DFT results

one Cl atom on free-standing monolayer H-phase MoS2 with a single S → O substitution in the upper S layer, where it settles when brought in from above by r²SCAN+rVV10 -> elevation above the sheet's mid-plane 3.87 Å, atoms-in-molecules (Bader) charge of the chlorine atom -0.32 e, on-site magnetic moment of Cl within the PAW radius 0.39 Bohr magnetons, shortest distance between the guest Cl and the S atoms of the sheet 2.42 Å, maximum displacement of the membrane atoms 0.04 Å, net spin magnetisation 1 Bohr magnetons